At the HSE06-D3(BJ)//r2SCAN+rVV10 with a ωB97M-V cluster correction level, the etch step (*Si)(*SiH)2Si(OH) + HF(g) → (*Si)(*SiH)SiF(OH) + *SiH2 (HF breaking the Si-Si chain bond) on Si(110), with one H on each top Si atom (1.25 nm² cell) (remark: not checked against measurements) shows an energy of adsorption before reaction (negative = favourable) of -0.42 eV and a relative energy of the product (separated reactants = 0) of -0.32 eV.